First-principles data

formula; space group; case; method; remark; result
a 2-atom Ru cluster on α-cristobalite SiO2(101) with 4.9 NH2 per nm²; -; lowest form found, unreacted with the surface; rev-vdW-DF2; "the same calculation in r2SCAN+rVV10 missed its lab check; may include a change of the surface itself; an atom lies within the surface; the surface is metastable, as it has a lower form"; "binding energy per atom against isolated adatoms (positive if bound) 0.55 eV; energy to detach one atom as an isolated adatom 1.10 eV"
β-Si3N4; -; point defect Nb_Si; DD-RSH-CAM; "less sure for a partly filled d or f shell; an unsure finite-size correction; the carriers may be the host's own; a charge may not be stable; this method missed its lab check"; "transition level above valence band (-4/-5) 6.49 eV; transition level below conduction band (-4/-5) 0.39 eV"
manganese–cobalt neutral-atom pair in isolation; -; lowest-energy electronic solution found, vs. two non-interacting atoms; scalar-relativistic Hartree-Fock; not checked against measurements; interaction energy (2 Å apart) 3.505 eV
Ni at the coincidence interface of Cu(111) with β-Si3N4(0001); -; most stable interstitial site, one solute atom per 0.50 nm², matched at 9:1 surface cells, rotated by 0°, Si3N4 strained by -0.3% and -0.3%; r2SCAN; "not checked against measurements; an idealized interface, with no sites tried inside the Si3N4"; segregation energy from a substitutional site in bulk Cu (negative if bound) 0.37 eV
amorphous Ga2O3; -; "O atom (bonded to 3 Ga; 2.95 Å from the defect) at an O vacancy (charge 0; the missing O was bonded to 3 Ga; nearest metals Ga at 1.5 Å, Ga at 1.6 Å, Ga at 2.2 Å, Ga at 3.4 Å and Ga at 3.5 Å)"; r2SCAN; "not checked against measurements; a learned potential made the glass; with the core hole its sign may differ"; "initial-state O 1s binding-energy shift (relative to its element's mean in the defect-free film) -0.21 eV; initial-state O 1s binding-energy shift (relative to the same atom without the defect) -0.19 eV"
the reaction BI* → B* + I* on Mo(110); -; -; harmonic transition-state theory on r2SCAN+rVV10//rev-vdW-DF2; "the same calculation in rev-vdW-DF2 missed its lab check on barriers; no saddle was found on the path"; log10 of the backward rate constant in s⁻¹ (300 °C, per site at unit coverages) 3.8
freestanding Hf0.5Zr0.5O2 membrane with (011) faces and 8 cation layers, derived from the polar oIII polymorph (Pca2_1); -; polar c axis, alternating Hf and Zr planes, 1 O per 37 Å² cell on each surface replaced by 2 Cl apiece, surfaces labeled by the as-cut polarization; r2SCAN+rVV10; "not checked against measurements; the film left that phase as it relaxed, and what it became depends on the search"; "spacing between cation layers 1 and 2 (counted from the polarization's positive face) 1.509 Å; spacing between cation layers 2 and 3 (counted from the polarization's positive face) 1.971 Å; spacing between cation layers 3 and 4 (counted from the polarization's positive face) 1.704 Å; spacing between cation layers 4 and 5 (counted from the polarization's positive face) 1.859 Å; spacing between cation layers 5 and 6 (counted from the polarization's positive face) 1.737 Å; spacing between cation layers 6 and 7 (counted from the polarization's positive face) 1.935 Å"
Cd + I⁻ dissociation channel of gas-phase CdI⁻; -; -; ωB97M-V//ωB97X-D3(BJ); not checked against measurements; dissociation energy at 0 K 0.47 eV
the aqueous cleavage of the In-O bond of In(OH)2(H2O)-OIn(OH)2(H2O) (a cluster model of In2O3) by HF2⁻; -; 3 further explicit waters, etchant at 1 mol/L, a path on which the metal first binds the new group; ωB97M-V/SMD//B3LYP-D4; "this method missed its lab check; includes the metal's uptake of water; the metal may hold too few waters; forms with a further bridge, which can be much lower, were left out"; "Gibbs energy of the reactant complex relative to the separated reactants (25 °C) -25.2 kJ/mol; Gibbs energy of the first transition state relative to the separated reactants (In-F forms, 25 °C) -19.7 kJ/mol; Gibbs energy of the first intermediate relative to the separated reactants (with the bond whole and a new group other than water on the metal, 25 °C) -67.4 kJ/mol; Gibbs energy of the second transition state relative to the separated reactants (In-F forms, 25 °C) -49.0 kJ/mol; Gibbs energy of the second intermediate relative to the separated reactants (with the bond whole and a new group other than water on the metal, 25 °C) -86.7 kJ/mol; Gibbs energy of the third transition state relative to the separated reactants (In-O breaks, 25 °C) -51.8 kJ/mol"
anatase TiO2 supercell of 8 formula units with 1 Sc and 1 P substituting for Ti; -; stress-free Cm phase, most stable arrangement tested, ideal anatase frame with a ≤ b; LDA; the same calculation in PBEsol on the r2SCAN+rVV10 structure missed its lab check; "optical permittivity along a 6.27; optical permittivity along b 5.82; optical permittivity along c 5.36"
dissociation of SiI4* into SiI3* and I* on the Si-terminated (112) surface of tetragonal MoSi2 precovered with 7.3 Si/nm²; -; slab cell with a surface area of 1.24 nm²; rev-vdW-DF2; the search may have missed a lower arrangement of the layer; "Si-I distance in the transition state (breaking bond) 3.03 Å; magnitude of the transition state's imaginary frequency (rigid slab) 26 cm-1; net Bader charge on the adsorbate in the transition state -0.51 e; zero-point correction to the forward barrier -0.03 eV"
F substituting for Se in free-standing monolayer InSe; -; -; r2SCAN+rVV10; such values missed their lab check; "transition level above valence band (+1/0) 1.31 eV; transition level below conduction band (+1/0) 0.76 eV; transition level relative to the vacuum level (+1/0) -4.96 eV; transition level above valence band (0/-1) 1.61 eV; transition level below conduction band (0/-1) 0.46 eV; transition level relative to the vacuum level (0/-1) -4.66 eV"
the reaction C2H2* → CHC* + H* on Si-terminated C49-TiSi2(021) (axes a < c < b); -; -; rev-vdW-DF2; this method missed its lab check; "activation barrier from the adsorbed reactant 0.50 eV; energy of the transition state relative to the gas-phase reactant -1.92 eV"
gaseous SiMe(SMe); -; name: (methanethiolato)(methyl)silicon; ωB97M-V//ωB97X-D3(BJ); not checked against measurements; adiabatic ionization energy 7.98 eV
adsorbed iridium cluster of 6 atoms on clean monoclinic HfO2(-111); -; without surface reaction; rev-vdW-DF2; "the same calculation in r2SCAN+rVV10 missed its lab check; rests on an intact structure that is metastable against reacting with the surface"; energy of the heaped or upright form less the flat-lying form 0.28 eV
wurtzite GaN; P63mc; vacancy of Ga next to a vacancy of N, charge +1, spin 1/2, about C1 symmetry, nucleus: N with 3 Ga at 1.92 to 1.93 Å, with the most spin; r2SCAN on HSE06 geometries; in a test radical the isotropic part was over 25% off the all-electron value; "isotropic ¹⁴N hyperfine coupling a 59.6 MHz; axial ¹⁴N hyperfine coupling b (A∥ = a + 2b) 36.0 MHz"